compound	system	theory	remark	result
clean (0001) facet of α-phase Al2O3	ordered monolayer of the phosphonic acid C10H6F17O3P (R-PO(OH)2 → RPO3H* + H*, R = 1H,1H,2H,2H-perfluorodecyl, H* on a surface anion), 2.04 molecules/nm², 2 per cell	BEEF-vdW on rev-vdW-DF2 geometries	this kind of calculation missed its lab check; such changes were mostly too negative; protons moved, so the layer isn't quite the equation's product; includes a rearrangement of the surface	change in work function on coating (the step in the vacuum level, with no band bending) 0.27 eV
bare Mo(110) surface	ordered monolayer of the carboxylic acid C7H6O2 (R-COOH → RCOO* + ½ H2, R = phenyl), 4.77 molecules/nm², 2 per cell	BEEF-vdW on rev-vdW-DF2 geometries	this kind of calculation missed its lab check; such changes were mostly too negative; a carboxylate has bent over, and binds through its carbon too	change in work function on coating -1.24 eV
bare Cu(111)	ordered monolayer of the alkyne C10H18 (R-C≡CH → RCC* + ½ H2, R = octyl), 3.64 molecules per nm², 1 per cell	rev-vdW-DF2	this kind of calculation missed its lab check; such changes were mostly too negative	change in work function on coating -1.75 eV
bare monoclinic HfO2(001)	ordered monolayer of the phosphonic acid C2H7O3P (R-PO(OH)2 → RPO3H* + H*, R = ethyl, H* on a surface anion), 3.79 molecules per nm², 1 per cell	rev-vdW-DF2	this kind of calculation missed its lab check; such changes were mostly too negative	change in work function on coating (the step in the vacuum level, with no band bending) -1.64 eV
bare W(110)	ordered monolayer of the phosphonic acid C18H39O3P (R-PO(OH)2 → RPO3* + H2, R = octadecyl), 4.04 molecules per nm², 2 per cell	optB88-vdW on rev-vdW-DF2 geometries	this kind of calculation missed its lab check; such changes were mostly too negative; noisy by about 0.05 eV	change in work function on coating -1.66 eV